Simulation summary

Formula  Space group  System  Functional  Remark  Result
CdZn2Se3  #119  neutral Zn interstitial, 30-site supercell, all Δμ = 0 relative to the elemental phases  PBEsol+D3(BJ)  doubtful: it includes the strain energy of another functional's geometry  defect formation enthalpy ΔH_f 2.26 eV
KIBr  #12  -  PBEsol  -  mean atomic volume 45.1 A^3/atom